With rev-vdW-DF2, we obtain for Hf(NH2)(HI)I3 adsorbed on Hf/N-terminated HfN(100) (remark: the program warned about an electronic state) a shortest bond from adsorbate Hf to surface N of 2.18 Å, a shortest bond from adsorbate Hf to surface Hf of 3.17 Å, a shortest bond from adsorbate I to surface Hf of 2.96 Å, a shortest bond from adsorbate N to surface Hf of 2.25 Å, a longest Hf-I bond length within the adsorbate of 3.26 Å and a I-H bond length within the adsorbate of 1.64 Å.